First-principles data

According to SevenNet-0 (machine-learned potential), Tl2SbBr (P-6m2) (remark: doubtful: it includes the strain energy of another functional's geometry) has a formation energy per atom of -0.39 eV/atom.
According to rigid-ion Morse (force field), Sr3ZrTi2O9 (P-3m1) (+3% uniaxial deformation along [0001], cell otherwise fixed) has a strain energy per atom of 10.51 meV per atom and an axial stress under uniaxial loading (tensile positive) of 8.538 GPa.
At the GGA-PBEsol level, Zn3Bi2 (Pn-3m) (3 GPa) shows a volume per atom of 25.2 Å³/atom.
At the MACE-MPA-0 (machine-learned potential) level, CuAl3 (C2/m) shows a volume per atom of 15.1 Å³/atom.